Simulation summary

## unsupported 6-cation-layer (010) slab cleaved from ferroelectric o-HfO₂ (Pca21), polar axis c, 2×1 cell, bare, doped with 1 Ti for Hf per 53 Å² cell, dopants in the outermost cation layer at the face with the higher vacuum level before doping
r2SCAN+rVV10 results
remark: this method missed its lab check
titanium segregation energy E_seg (zero at mid-film, negative = more stable): -0.781 eV per Ti